| formula | symmetry | method | result |
|---|---|---|---|
| CuMgS2 | P-6m2, #187 | revPBE+D3(BJ) | calculated VBM–CBM gap 0.00 eV |
| ZrMn4Al8 | I4/mmm, #139 | BLYP | formation enthalpy -0.36 eV atom⁻¹ |